DFT results

Within DFT (r2SCAN), Nb$_3$LiO$_8$ (space group Cm, no. 8) (remark: signs depend on the cell's orientation) is found to have a piezoelectric strain coefficient (d31) of 2.4 pC/N, a piezoelectric strain coefficient (d32) of -8.1 pC/N, a piezoelectric strain coefficient (d33) of 8.5 pC/N and a piezoelectric strain coefficient (d35) of -28.9 pC/N.
RuCoSrO$_6$ (space group P312, no. 149) was studied in r2SCAN+U and HSE06 (remark: signs depend on the cell's orientation), where its piezoelectric strain coefficient (d14) equals -7.4 pC/N and its piezoelectric strain coefficient (d22) equals -4.1 pC/N.
MgMn3CrO8 (space group Cm) was studied in r2SCAN+U and HSE06 (remark: signs depend on the cell's orientation), where its piezoelectric strain coefficient (d11) equals 0.3 pC/N, its piezoelectric strain coefficient (d12) equals -0.6 pC/N, its piezoelectric strain coefficient (d13) equals -0.2 pC/N, its piezoelectric strain coefficient (d15) equals -2.7 pC/N, its piezoelectric strain coefficient (d24) equals -2.5 pC/N and its piezoelectric strain coefficient (d26) equals -1.0 pC/N.
IrGaS (space group Pmn2$_1$, no. 31) was studied in DFT (r2SCAN) (remark: signs depend on the cell's orientation), where its piezoelectric strain coefficient (d15) equals -2.5 pC/N, its piezoelectric strain coefficient (d24) equals 2.0 pC/N, its piezoelectric strain coefficient (d31) equals 0.0 pC/N, its piezoelectric strain coefficient (d32) equals 0.9 pC/N and its piezoelectric strain coefficient (d33) equals 1.0 pC/N.
half-Heusler FeNbSb was studied in DFT (r2SCAN) (remark: signs depend on the cell's orientation), where its piezoelectric strain coefficient (d14) equals -29.1 pC/N.
VAlLa$_3$S$_7$ (space group P6$_3$, no. 173) was studied in r2SCAN and HSE06 (remark: signs depend on the cell's orientation), where its piezoelectric strain coefficient (d14) equals -1.6 pC/N, its piezoelectric strain coefficient (d15) equals 2.4 pC/N, its piezoelectric strain coefficient (d31) equals 16.0 pC/N and its piezoelectric strain coefficient (d33) equals -45.1 pC/N.
PtHoSb (space group F$\bar{4}$3m, no. 216) was studied in DFT (r2SCAN) (remark: signs depend on the cell's orientation), where its piezoelectric strain coefficient (d14) equals 6.1 pC/N.
Within r2SCAN+U and HSE06, IrNi$_2$ZnO$_6$ (space group R3, no. 146) (remark: signs depend on the cell's orientation) is found to have a piezoelectric strain coefficient (d11) of -5.1 pC/N, a piezoelectric strain coefficient (d14) of -2.7 pC/N, a piezoelectric strain coefficient (d15) of -25.3 pC/N, a piezoelectric strain coefficient (d22) of -10.6 pC/N, a piezoelectric strain coefficient (d31) of -2.0 pC/N and a piezoelectric strain coefficient (d33) of 0.8 pC/N.